Compound & Space group & Case & lab value & Theory & Calculated band gap [eV] \\
\hline
BiVO3 & R3c & on the lattice of BiNiO3 & - & LAK & 0.0 \\
tetragonal Al5NiMn4 & #123 & +2% (100) biaxial strain, out-of-plane dimension fixed & - & PBEsol & 0.0 \\
rhombohedral Ba3As2O8 & #166 & - & - & rSCAN & 5.0 \\
tetragonal FeCr3S4 & #121 & - & - & HSE06 & 0.0 \\
monoclinic SiMnSe4 & #12 & +0.5% isotropic strain within the (100) plane & - & HSE12s & 0.0 \\
monoclinic CrMg2N3 & #15 & - & - & HSE06 & 1.2 \\
cubic InWBa2O6 & #225 & - & - & LDA & 0.0 \\
trigonal Ta2Li2SeTe3 & #156 & - & - & r2SCAN0 & 1.7 \\
rhombohedral AlZn3ScO6 & #160 & pressure: 4.5 GPa & - & LDA & 2.4 \\
trigonal TaTi2Se2Te4 & #156 & - & - & HSE06 & 0.0 \\
β-TaNO & #14 & - & band gap 2.4 eV & r²SCAN & 2.3 \\
tetragonal Ni4PtRu2Mn & #123 & using the MnCo2PtNi4 cell parameters & - & vdW-DF-cx & 0.0 \\